First-principles data

## rhombohedral MnGeO3 (space group R3c, rhombohedral)
PET-OMat-S (machine-learned potential) results
remark: not the ground state
bulk modulus: 166 GPa

## orthorhombic Mg3SeTe2 (space group Imm2, orthorhombic)
DFT (r2SCAN) results
density: 3.634 g/cm³
mean distance to the nearest neighbour: 2.653 Å
lattice constant a: 4.446 Å
lattice constant b: 13.35 Å
lattice constant c: 6.267 Å
mean distance from the Mg site to its 4 nearest neighbours: 2.724 Å